First-principles data

Calculations on 2-atom Co cluster on Cl-covered Si(100)-(2×1), each dimer atom bearing one Cl (most stable structure found, including reactions with the surface) with HSE06+D3(BJ)//r2SCAN+rVV10 (remark: the same calculation in r2SCAN+rVV10 missed its lab check; an atom lies within the surface; the lowest form lies wholly beneath the top layer; it reacts with the surface, and a lower structure may well be missing) yield a binding energy per atom relative to isolated adatoms (positive = bound) of 0.04 eV and an energy released per atom on forming the adsorbed cluster from free gas-phase atoms (positive if exothermic) of 2.50 eV.
With RPBE at r2SCAN's lattice, we obtain for N on O's site next to Zr on Hf's site in HfO2 [Pca21] (charge +3, at a 3-fold site of O, C1 symmetry, local vibrational mode: the 2nd highest of 2, mainly a stretch of O-N) (remark: its lab check passed, but had no case like this; may lie within the host's longitudinal optical band) a harmonic vibrational wavenumber of 795 1/cm.
Calculations on the (Zr_Al–N_i) defect complex in wurtzite aluminum nitride [P6_3mc, hexagonal] (charge -1, spin 1/2, about C1 symmetry, nucleus: Al with 5 N at 1.93 to 2.01 Å, 3.76 Å from the atom with the most spin) with HSE06 (remark: this charge is never the stable one; the isotropic part lacks core polarization) yield a ²⁷Al isotropic hyperfine coupling constant of 8.04 MHz and a ²⁷Al dipolar hyperfine coupling b (A∥ = a_iso + 2b) of 4.70 MHz.
With r2SCAN+rVV10, we obtain for the band of the O-H stretch of OH bonded to Ga (one mode per cell) at the reacting site before the step O-H* + SiMe3(NMe2) → O-SiMe3* + HNMe2 on amorphous InGaZnO4 with 6.9 OH/nm² (simulation cell of 1.2 nm²) (remark: not checked against measurements; one small patch, and a learned potential made the glass) an infrared intensity per cell for polarization perpendicular to the surface of 8.3 km/mol.
Calculations on the reaction InCH3(g) → InCH3* (adsorption of a growth species) on clean AlAs(110) (1.36 nm² cell) with r2SCAN+rVV10 yield a change in the cell's outward dipole (with the molecule adsorbed, from the slab before adsorption) of 0.21 e Å.
Calculations on OH⁻ attack on a Zn(OH)(H2O)2-TeH cluster representing ZnTe with Zn–Te bond rupture in aqueous medium (3 extra explicit H2O, [etchant] = 1 M, hydrolysis pathway) with ωB97M-V/SMD//B3LYP-D4 (remark: this method missed its lab check; the change with temperature is unreliable; the metal has fewer neighbors than in many solids, so may react far more easily than its film; the metal may hold too few waters; ωB97M-V's barriers on metals are below measured ones) yield a Gibbs free energy barrier at 80 °C (largest rise from the reactants or any preceding minimum) of 37.1 kJ mol⁻¹ and a decadic logarithm of the Eyring–Polanyi rate per bond in s⁻¹ at 80 °C with etchant at 1 mol dm⁻³ of 7.4.
Calculations on the reaction Sn(PEt3)* + 4 F* → Sn vacancy + SnF4(PEt3)(g) at a top Sn atom (originally bonded to 6 F) on (001) surface of SnF4 (cell area 1.65 nm²) with r2SCAN+rVV10 (remark: not checked against measurements; a state may be metastable) yield a desorption energy of the etching product of 5.61 eV.
Calculations on the reaction MeCpH* → (MeCp)* + H* on Hf/N-terminated HfN(100) (MeCpH: 1-methylcyclopentadiene) with rev-vdW-DF2 yield a r(C···H) of the scissile bond in the transition structure of 1.57 Å, a ν‡ (magnitude of the imaginary frequency, fixed slab) of 834 1/cm, a Q_ads^TS (Bader, net) of -1.12 e and a ZPE difference between transition state and initial state of -0.14 eV.